{"compound": "RuAl", "space_group": "Pm3̄m", "system": "freestanding 0.78-nm-thick (111)-oriented thin film, thickness 9 atomic layers, two Al-terminated surfaces, plus an ordered top-side N adlayer, areal density 6.5 at./nm², T = 300 K, I ∥ [12̄1]", "method": "RPBE on rescaled r2SCAN geometries", "remark": "not checked against measurements", "ballistic conductance divided by width (Gb/W) [G₀/nm]": 4.29, "conductance per unit cross-section in the ballistic limit [×10¹⁵ S/m²]": 0.424, "conductance per unit cross section relative to bulk in the ballistic limit": 0.318, "conductivity normalised by its bulk value at the same constant τ": 0.166, "ballistic conductance relative to the clean film along the same crystal direction": 0.822}
{"compound": "Mo₃Al", "space_group": "Pm3̄n", "system": "freestanding 0.68-nm-thick (100)-oriented thin film, 5 atomic layers thick, Al/Mo-terminated on both sides, at 300 K, current parallel to the better-conducting in-plane <100> axis", "method": "RPBE on rescaled r2SCAN geometries", "remark": "not checked against measurements; functionals differ widely on its moments", "width-normalized ballistic conductance at ΔEF = -0.2 eV [G₀/nm]": 8.42, "width-normalized ballistic conductance at ΔEF = -0.1 eV [G₀/nm]": 7.71, "width-normalized ballistic conductance at ΔEF = +0.1 eV [G₀/nm]": 7.70, "width-normalized ballistic conductance at ΔEF = +0.2 eV [G₀/nm]": 7.87}
{"compound": "Cu", "space_group": "Fm3̄m", "system": "freestanding 2.27-nm-thick (111)-oriented thin film, 11 ML, T = 300 K, I ∥ [12̄1]", "method": "PBEsol on rescaled r2SCAN geometries", "remark": "not checked against measurements", "ballistic conductance divided by width (Gb/W) [G₀/nm]": 32.4, "conductance per unit cross-section in the ballistic limit [×10¹⁵ S/m²]": 1.11, "conductance per unit cross section relative to bulk in the ballistic limit": 0.976, "conductivity normalised by its bulk value at the same constant τ": 0.946}
{"compound": "IrAl", "space_group": "Pm3̄m", "system": "freestanding 1.06-nm-thick (110)-oriented thin film, 5 ML, T = 300 K, I ∥ [11̄0]", "method": "PBEsol + non-self-consistent spin-orbit coupling on rescaled r2SCAN geometries", "remark": "not checked against measurements", "width-normalized ballistic conductance at ΔEF = -0.2 eV [G₀/nm]": 5.84, "width-normalized ballistic conductance at ΔEF = -0.1 eV [G₀/nm]": 5.71, "width-normalized ballistic conductance at ΔEF = +0.1 eV [G₀/nm]": 4.49, "width-normalized ballistic conductance at ΔEF = +0.2 eV [G₀/nm]": 4.26}
{"compound": "TiSi", "space_group": "Pnma", "system": "freestanding 0.75-nm-thick (001)-oriented thin film, 12-atomic-layer slab, Si/Ti-terminated on both sides with an as-cut spacing of 1.13 Å to the next Si/Ti layer, transport along [010] at 300 K", "method": "RPBE on rescaled r2SCAN geometries", "remark": "not checked against measurements; very sensitive to the Fermi level", "width-normalized ballistic conductance at ΔEF = -0.2 eV [G₀/nm]": 5.58, "width-normalized ballistic conductance at ΔEF = -0.1 eV [G₀/nm]": 4.62, "width-normalized ballistic conductance at ΔEF = +0.1 eV [G₀/nm]": 2.85, "width-normalized ballistic conductance at ΔEF = +0.2 eV [G₀/nm]": 3.31}
{"compound": "Al3Sc", "space_group": "Pm-3m", "system": "free-standing 0.72 nm thick (110) film, 5 atomic layers, both faces Al-terminated, with 4.2 O atoms/nm² adsorbed in an ordered layer on the top face, 300 K, current along [1-10]", "method": "RPBE on rescaled r2SCAN geometries", "remark": "not checked against measurements", "width-normalized ballistic conductance at ΔEF = -0.2 eV [G₀/nm]": 3.23, "width-normalized ballistic conductance at ΔEF = -0.1 eV [G₀/nm]": 2.80, "width-normalized ballistic conductance at ΔEF = +0.1 eV [G₀/nm]": 2.89, "width-normalized ballistic conductance at ΔEF = +0.2 eV [G₀/nm]": 3.12}
{"compound": "Ir", "space_group": "Fm-3m", "system": "free-standing 1.11 nm thick (111) film, 5 atomic layers, with 7.8 O atoms/nm² adsorbed in an ordered layer on the top face, 300 K, current along [1-21]", "method": "PBEsol on rescaled r2SCAN geometries", "remark": "not checked against measurements", "ballistic conductance divided by width (Gb/W) [G₀/nm]": 21.8, "conductance per unit cross-section in the ballistic limit [×10¹⁵ S/m²]": 1.52, "conductance per unit cross section relative to bulk in the ballistic limit": 0.753, "conductivity normalised by its bulk value at the same constant τ": 0.532, "ballistic conductance relative to the clean film along the same crystal direction": 0.854}
{"compound": "Rh", "space_group": "Fm3̄m", "system": "freestanding 0.66-nm-thick (111)-oriented thin film, 3-atomic-layer slab, ordered Cl adsorption on the top side at a coverage of 8 × 10¹⁴ atoms/cm², conduction along [12̄1] at 300 K", "method": "RPBE on rescaled r2SCAN geometries", "remark": "not checked against measurements; the adsorbed atoms are so close that they probably repel and overlap", "width-normalized ballistic conductance at ΔEF = -0.2 eV [G₀/nm]": 14.3, "width-normalized ballistic conductance at ΔEF = -0.1 eV [G₀/nm]": 14.5, "width-normalized ballistic conductance at ΔEF = +0.1 eV [G₀/nm]": 13.1, "width-normalized ballistic conductance at ΔEF = +0.2 eV [G₀/nm]": 13.3}
{"compound": "NbAs", "space_group": "I4₁md", "system": "freestanding 1.18-nm-thick (001)-oriented thin film, thickness: 8 atomic layers, termination: asymmetric (Nb on top), top-side adsorbate: ordered Cl at 8.3 atoms/nm², temperature: 300 K, transport axis: in-plane <100> with the higher conductance", "method": "RPBE on rescaled r2SCAN geometries", "remark": "not checked against measurements", "width-normalized ballistic conductance at ΔEF = -0.2 eV [G₀/nm]": 8.45, "width-normalized ballistic conductance at ΔEF = -0.1 eV [G₀/nm]": 8.44, "width-normalized ballistic conductance at ΔEF = +0.1 eV [G₀/nm]": 5.52, "width-normalized ballistic conductance at ΔEF = +0.2 eV [G₀/nm]": 3.50}
{"compound": "Nb", "space_group": "Im3̄m", "system": "freestanding 2.97-nm-thick (111)-oriented thin film, 31 ML, T = 300 K, I ∥ [12̄1]", "method": "RPBE on rescaled r2SCAN geometries", "remark": "not checked against measurements; a slightly lower magnetic state may exist", "width-normalized ballistic conductance at ΔEF = -0.2 eV [G₀/nm]": 34.9, "width-normalized ballistic conductance at ΔEF = -0.1 eV [G₀/nm]": 31.7, "width-normalized ballistic conductance at ΔEF = +0.1 eV [G₀/nm]": 26.5, "width-normalized ballistic conductance at ΔEF = +0.2 eV [G₀/nm]": 24.4}
{"compound": "Mo", "space_group": "Im3̄m", "system": "freestanding 0.63-nm-thick (100)-oriented thin film, 4-atomic-layer slab, ordered H adsorption on the top side at a coverage of 10.1 × 10¹⁴ atoms/cm², conduction along [001] at 300 K", "method": "RPBE on rescaled r2SCAN geometries", "remark": "not checked against measurements", "width-normalized ballistic conductance at ΔEF = -0.2 eV [G₀/nm]": 9.71, "width-normalized ballistic conductance at ΔEF = -0.1 eV [G₀/nm]": 9.40, "width-normalized ballistic conductance at ΔEF = +0.1 eV [G₀/nm]": 7.84, "width-normalized ballistic conductance at ΔEF = +0.2 eV [G₀/nm]": 6.98}
{"compound": "W", "space_group": "Im3̄m", "system": "freestanding 3.02-nm-thick (111)-oriented thin film, 33 ML, T = 300 K, I ∥ [12̄1]", "method": "RPBE on rescaled r2SCAN geometries", "remark": "not checked against measurements", "ballistic conductance divided by width (Gb/W) [G₀/nm]": 16.4, "conductance per unit cross-section in the ballistic limit [×10¹⁵ S/m²]": 0.416, "conductance per unit cross section relative to bulk in the ballistic limit": 0.487, "conductivity normalised by its bulk value at the same constant τ": 0.273}